Ag5Cu4 in No. 157, point defect Cd_Ag (next to 8 Ag and 4 Cu), 6.67% Cd-doped
functional: r²SCAN
lattice constant a: 4.843 Å
c lattice constant: 6.634 Å
average distance from the dopant site to its 12 nearest neighbors: 2.813 Å
volumetric strain based on volume per atom: 0.604 %

rutile IrO2, point defect C_O, 12.5% C-doped
functional: r²SCAN
lattice constant a: 4.532 Å
c lattice constant: 3.154 Å
average distance from the dopant site to its 3 nearest neighbors: 1.926 Å
volumetric strain based on volume per atom: 1.735 %